DFT results

SnPtS2Te2 (P3m1, #156) by rVV10 (remark: doubtful: it relaxed to a cell whose proportions differ from the given one's by over 8%) -> lowest zone-center optical phonon frequency (negative if imaginary) 26.81 cm^-1
Ga5P3As2 (Cm, #8) by DFT-PBEsol -> lowest zone-center optical phonon frequency (negative if imaginary) 70.28 cm^-1
Zn3Ag (Cmmm, #65), constrained to the Cd3Ag lattice by DFT-HSE06 -> lowest zone-center optical phonon frequency (negative if imaginary) 29.08 cm^-1
Au2AsPO8 (C2, #5) by DFT-r2SCAN -> lowest zone-center optical phonon frequency (negative if imaginary) 90.47 cm^-1, mean electronic dielectric constant ε_∞ 3.933, n_avg (long-wavelength limit, mean over directions) 1.983
SrCaZnTeO6 (Cm, #8) by MACE-MPA-0+D3(BJ) (machine-learned potential) -> lowest zone-center optical phonon frequency (negative if imaginary) 41.21 cm^-1
SrSnO3 (Imma, #74), +6.75% shear deformation between [001] and [100] by DFT-r2SCAN -> lowest zone-center optical phonon frequency (negative if imaginary) 30.72 cm^-1, mean electronic dielectric constant ε_∞ 3.985, n_avg (long-wavelength limit, mean over directions) 1.996
Ta2O5 (C2/m, #12), biaxial ε_∥ = -1%, (100) plane by DFT-PBEsol -> lowest zone-center optical phonon frequency (negative if imaginary) 81.00 cm^-1, mean electronic dielectric constant ε_∞ 3.776, n_avg (long-wavelength limit, mean over directions) 1.943 [experiment: unstrained Ta2O5 (phase not stated): electronic permittivity 4.84 (refractive index squared), refractive index 2.28 (at 400 nm)]
trirutile-type MgTa2O6 by DFT-r2SCAN -> lowest zone-center optical phonon frequency (negative if imaginary) 25.30 cm^-1
In2B4As3N3 (P3m1, #156) by PET-OMAD-S (machine-learned potential) -> lowest zone-center optical phonon frequency (negative if imaginary) -35.66 cm^-1
Sr2GeSe3 (P-3m1, #164) by DFT-PBEsol -> lowest zone-center optical phonon frequency (negative if imaginary) 30.89 cm^-1, mean electronic dielectric constant ε_∞ 8.395, n_avg (long-wavelength limit, mean over directions) 2.897
ZrTiSi (I4/mmm, #139) by PET-OMat-S (machine-learned potential) -> lowest zone-center optical phonon frequency (negative if imaginary) 135.4 cm^-1
3R-MoSSe (R3m), at 6 GPa by r2SCAN+D3(BJ) -> lowest zone-center optical phonon frequency (negative if imaginary) 219.7 cm^-1
Ti2MoC (C2/m), on the lattice of Ti2NbC by HISS -> lowest zone-center optical phonon frequency (negative if imaginary) 99.43 cm^-1
hexagonal CdSe by PET-OMat-S (machine-learned potential) -> lowest zone-center optical phonon frequency (negative if imaginary) 37.34 cm^-1
LaCuZnGa2 (I-4m2, #119) by DFT-HSE06 -> lowest zone-center optical phonon frequency (negative if imaginary) 61.87 cm^-1
Zn2SiGeSe6 (R3, #146), +0.75% strain applied along the [0001] axis by rVV10 -> lowest zone-center optical phonon frequency (negative if imaginary) 59.28 cm^-1